Calculated properties

When Li2SiZn in P6_3/mmc, hexagonal is calculated with DFT (r2SCAN), the phonon-limited electrical resistivity at 300 K in the lowest-resistivity direction is 15.97 uOhm cm, the ratio of the largest to the smallest principal resistivity is 4.64, the r2SCAN electron-phonon resistivity at 77 K in the Ziman approximation is 2.20 uOhm cm, the r2SCAN relative temperature coefficient of the electron-phonon resistivity, d(ln ρ)/dT, at 300 K is 0.406 % per K, the Drude momentum relaxation time at T = 300 K calculated with r²SCAN is 25.9 fs and the intraband plasma energy at the r2SCAN level is 2.95 eV.